Simulation summary

RPBE on rescaled r2SCAN geometries run on cubic Mo (molybdenum) [Im-3m, No. 229], interstitial carbon atom paired with a substitutional sulfur atom on the molybdenum site, 108-site supercell, pair distance 3.69 Å, no shared host neighbors, C coordinated to 6 Mo (remark: not checked against measurements; the interaction reaches far, so further shells and periodic images may matter) finished: E_bind (> 0 attractive, < 0 repulsive) = 0.215 eV